Simulation summary

orthorhombic Na2SiO3 (Cmc2_1, No. 36); hybrid DFT (HSE06); theoretical minimum vertical gap between the valence and conduction bands: 6.06 eV
monoclinic Ac2C2Te (C2/c, No. 15); DFT (r2SCAN); E_f: -0.9 eV/atom
hexagonal Hf3GeC2 (P6_3/mmc, No. 194); DFT (r2SCAN); G: 130 GPa; modulus of elasticity: 316 GPa
MgBeTe2 (I-42d); the relaxation of a second structure type (r2SCAN+rVV10); DFT band gap change on transformation to the α-NaFeO2-type structure: -2.47 eV; V(α-NaFeO2 type)/V(original phase) − 1: -17.7 %
Ca(OH)Cl (P63mc); r2SCAN+rVV10; average volume per atom: 16 Å³ per atom
cubic NiMn2S4 (nickel manganese sulfide) (Fd-3m, No. 227); DFT (r2SCAN); E_f: -0.8 eV/atom
rhombohedral Y3N2 (yttrium nitride) (R-3m, No. 166); DFT (r2SCAN); bulk modulus B0: 100 GPa
rhombohedral MgPtO3 (magnesium platinum oxide) (R-3, No. 148); hybrid DFT (HSE06); theoretical Eg: 3.8 eV
orthorhombic BaTiOF4 (Pbcm, No. 57); GW (G0W0@HSE06); theoretical Eg: 6.6 eV
RbIrS2 (R-3m); hybrid DFT (HSE06); theoretical Eg: 2.3 eV
MgSiO3 ilmenite, (0001) slab; DFT (r2SCAN); surface formation energy: 1.2 J/m²
monoclinic VP2 (vanadium phosphide) (C2/m, No. 12); r2SCAN, quasi-harmonic to first order; αV/3 at 300 K (r2SCAN): 7.1 10⁻⁶/K; r2SCAN average linear TEC in the range 300–1000 K: 8.1 10⁻⁶/K; r2SCAN-calculated mean Grüneisen constant at 300 K: 1.30; r2SCAN thermal pressure coefficient at 300 K: 3.29 MPa/K
rhombohedral In2Nb3S6 (indium niobium sulfide) (R32, No. 155); DFT (r2SCAN); mass density: 4.68 g/cm³; decomposition energy ΔEd (compound minus competing phases): 6 meV per atom; crystal binding energy relative to isolated atoms: 4.91 eV/atom; electronic density of states at the Fermi level N(EF): 0.27 per eV per atom
orthorhombic VMnP (vanadium manganese phosphide) (Pnma, No. 62); DFT (r2SCAN); largest atomic magnetic moment: 2.21 Bohr magnetons; Js: 0.00 T; magnitude of the spin polarisation P at the Fermi energy: 0.00 %; energy by which FM order is favored over the best competing order: -71 meV per magnetic atom
As2Te2S (C2/m); rev-vdW-DF2; mass density: 5.43 g/cm³; decomposition energy ΔEd (compound minus competing phases): -2 meV per atom
tetragonal Zn4SeS3 (I-42m, No. 121); DFT (r2SCAN); G: 34 GPa; modulus of elasticity: 89 GPa
cubic Ti3SnC (titanium tin carbide) (Pm-3m, No. 221); DFT (r2SCAN); mass density: 6.00 g/cm³; decomposition energy ΔEd (compound minus competing phases): 63 meV per atom; crystal binding energy relative to isolated atoms: 5.63 eV/atom; electronic density of states at the Fermi level N(EF): 0.73 per eV per atom
Sc3Au4Zn2 (Amm2); r2SCAN, at 300 K with vibrations; vibrationally corrected r²SCAN volume at 300 K: 18.62 Å³ per atom
tetragonal Ta4MoC4 (tantalum molybdenum carbide) (I4/m, No. 87); DFT (r2SCAN); average volume per atom: 12 Å³ per atom
tetragonal MnAl3 intermetallic (P4_2/mnm, No. 136); DFT (r2SCAN); mass density: 3.47 g/cm³; decomposition energy ΔEd (compound minus competing phases): 90 meV per atom; crystal binding energy relative to isolated atoms: 3.63 eV/atom; electronic density of states at the Fermi level N(EF): 0.10 per eV per atom; vs experimental value: MnAl3 (phase not stated): density 3.896 g/cm³ (X-ray)
hexagonal Zr3Al3C5 (zirconium aluminum carbide) (P6_3/mmc, No. 194); DFT (r2SCAN); magnetic moment: 0.0 Bohr magnetons per atom
Fe3B2 (P4/mbm); DFT-PBEsol; magnetic moment: 1.0 Bohr magnetons per atom
cubic LaMgNi4 intermetallic (F-43m, No. 216), (210) slab; DFT (r2SCAN); surface formation energy: 1.5 J/m²
monoclinic Cr(BF4)F (C2/c, No. 15); spin-polarised G0W0@HSE06 (with r2SCAN+U's spin-orbit coupling added); conduction band edge spin splitting (HSE06+G0W0 with SOC): 0.57 eV; G0W0(HSE06) quasiparticle gap including SOC: 7.49 eV; E(lowest empty d) − E_CBM (G₀W₀/HSE06 + SOC): 0.00 eV